[rev-vdW-DF2] single Ir adatom on Ir(111) with B preadsorbed at 23.3 × 10¹⁴ atoms/cm², surface cell area 1.03 nm² (remark: the search may have missed a lower arrangement of the layer): d_min(Ir–B), adsorbate Ir to surface B = 2.13 Å, shortest bond from adsorbate Ir to surface Ir = 2.61 Å